First-principles data

formula; symmetry; case; method; remark; result
NbW3Mo; Fmm2; (010) surface, 4.5 Å film; HSE06; -; WF 4.7 eV
orthorhombic Au3In5Sb(010) surface; Imm2, No. 44; thickness t = 20.9 Å; r²SCAN; -; surface energy γ 0.6 J m⁻²
tetragonal Pb2Sn2S3Se; P4mm, No. 99; neutral S antisite on the Se site (S_{Se}), cell size N_atoms = 32; HISS; -; calculated E_LUMO − E_HOMO 0.908 eV
Cs2In2As2S; -; film with its surfaces parallel to the (110) planes, thickness t ≈ 12 Å (ordered-cell indices), Tl substitution at the outermost Cs sites; r²SCAN; -; IP 5.0 eV
monoclinic ordered WS1.5Te0.5; C2/m, No. 12; atomically thin sheet, 1-layer; rev-vdW-DF2; -; calculated Eg (direct) 1.607 eV
monoclinic Ga6Te5Se; Cm, No. 8; -; HSE06+D3; -; average layer spacing d_avg 7.558 Å
tetragonal LaNiSb2; P4/nmm, No. 129; neutral Sb antisite on the Ni site (Sb_{Ni}), cell size N_atoms = 32; PBEsol; -; DOS within ~0.4 eV of EF 0.580 states/eV per atom
monoclinic Mg2ZnCdS4; Cm, No. 8; -; PBEsol; -; "transverse elastic wave velocity in the polycrystal 2.493 km/s; ΘD (elastic) 297.0 K"
MoRh3Al2; P4/mmm; (110) surface, 8.1 Å film; MACE-MPA-0 (machine-learned potential); -; surface energy γ 2.1 J m⁻²
tetragonal SrAgF4; I4/mcm, No. 140; -; PBEsol; -; E_form -2.5 eV/atom
rock-salt titanium monocarbide; Fm-3m, No. 225; Cr at the Ti position (Cr_{Ti}), 6.25% Cr-doped; MS-B86bl; -; DOS within ~0.4 eV of EF 0.278 states/eV per atom
ferroelectric LN; R3c, No. 161; Bi at the Li position (Bi_{Li}), 1-in-8 replacement; r²SCAN; -; "unit cell dimension a 5.275 Å; lattice parameter c 13.83 Å; doped-site bond distance d_avg, averaged over the 6 nearest neighbours 2.359 Å; relative variation of the volume per atom 5.053 %"
cubic NbCo4Ni; F-43m, No. 216; Ta at the Nb position (Ta_{Nb}), 1-in-4 replacement; r2SCAN+rVV10; -; "DOS within ~0.4 eV of EF 1.068 states/eV per atom; spin polarisation in the vicinity of the Fermi level -59.21 %; total spin magnetic moment of the cell 24.68 μ_B; maximum atom-resolved spin moment 1.745 μ_B"
HfMoPt4Si6; Pm; neutral O interstitial, 24-atom cell; r²SCAN; -; largest displacement magnitude among host-lattice atoms 0.479 Å
Ba2IrO6; P63mc; Fe substituting for Ir, 1 in 4; r²SCAN; -; "DOS within ~0.4 eV of EF 0.503 states/eV per atom; spin polarisation in the vicinity of the Fermi level -6.87 %; total spin magnetic moment of the cell 6.897 μ_B; maximum atom-resolved spin moment 2.193 μ_B"
orthorhombic Cu2HgGeS2Se2(110) surface; Fmm2, No. 42; thickness t = 5.6 Å; LDA; -; electron affinity χ 4.8 eV
rhombohedral Ta3WC3(11-20) surface; R3m, No. 160; thickness t = 4.6 Å; HSE06; -; calculated Eg 0.0 eV
hexagonal Na2TaVSe4; P-6m2, No. 187; -; MACE-MPA-0 (machine-learned potential); -; V/N 21 Å³ per atom
tetragonal MgCdZn2S4; I-42m, No. 121; Cu at the Zn position (Cu_{Zn}), 1-in-8 replacement; r2SCAN+D3(BJ)-ATM; -; "total spin magnetic moment of the cell 1 μ_B; maximum atom-resolved spin moment 0.386 μ_B"
rhombohedral Na2LiTlCl6; R3, No. 146; Pb at the Na position (Pb_{Na}) (site 1 of 2), 1-in-6 replacement; PBEsol+D3(BJ); -; "total spin magnetic moment of the cell 0.999 μ_B; maximum atom-resolved spin moment 0.303 μ_B"
hexagonal IrAl6Si2(10-10) surface; P-62m, No. 189; thickness t = 11.5 Å; r2SCAN+SOC; -; surface energy γ 0.9 J m⁻²
trigonal In2GaTeSe2; P3m1, No. 156; -; PET-OMat-S+D3(BJ) (machine-learned potential); -; B0 28 GPa
tetragonal ScMnPt2; P4/mmm, No. 123; Fe at the Mn position (Fe_{Mn}), 1-in-8 replacement; r²SCAN; -; "unit cell dimension a 4.107 Å; lattice parameter c 3.747 Å; doped-site bond distance d_avg, averaged over the 12 nearest neighbours 2.804 Å; relative variation of the volume per atom -0.451 %"
Mg4Zr5; I4/mmm; (100) surface, 14.1 Å film; PBEsol; -; DOS within ~0.2 eV of EF 1.191 states/eV per atom
rhombohedral Ti3Rh4Au; R-3m, No. 166; -; PBEsol; -; V/N 15 Å³ per atom
tetragonal Ta2Nb2Ru; I4/mmm, No. 139; -; SevenNet-l3i5 (machine-learned potential); -; B0 225 GPa
TlHBr2; I4/mcm; (100) surface, 11.0 Å film; HSE06; -; calculated Eg (direct) 3.621 eV
tetragonal YRhInGa4; P4/mmm, No. 123; neutral In antisite on the Rh site (In_{Rh}), cell size N_atoms = 28; HSE06; -; DOS within ~0.4 eV of EF 0.300 states/eV per atom
monoclinic MgSc2HfN4; P2/m, No. 10; neutral Mg vacancy defect (Vac_{Mg}), pure-element reservoirs, 32-atom supercell; r²SCAN; -; energy of formation 6.3 eV
ilmenite-type magnesium metagermanate; R-3, No. 148; W at the Ge position (W_{Ge}), 1-in-8 replacement; r²SCAN; doubtful: the run may have ended in a false, metastable or unconverged electronic or spin state; calculated E_LUMO − E_HOMO 0.000 eV
trigonal Sc3Ru2In3; P31m, No. 157; neutral Ru antisite on the Sc site (Ru_{Sc}), cell size N_atoms = 24; HSE06; -; DOS within ~0.4 eV of EF 0.535 states/eV per atom
monoclinic Ba2Fe3CuGa10; Cm, No. 8; -; PBEsol; -; "mass per unit volume 6.876 g/cc; mean nearest-neighbor separation 2.501 Å; unit cell dimension a 11.02 Å; unit-cell parameter b 6.976 Å; lattice parameter c 8.131 Å; lattice parameter β (conventional cell) 111.6 °"